Computed values

compound  symmetry  functional  modulus of rigidity (G) [GPa]  Young's modulus [GPa]
SrTlCl3  Cmcm  r2SCAN+rVV10  9  24